First-principles data

At the r²SCAN with semicore states level, a Ga atom (bonded to 4 O at 1.80 to 1.92 Å) in amorphous InGaZnO₄ (a-InGaZnO₄) (quenched sample no. 2, free of defects) (remark: such values missed their lab check; a learned potential made the glass) shows a ⁷¹Ga QCC (C_Q) of 22.3 MHz.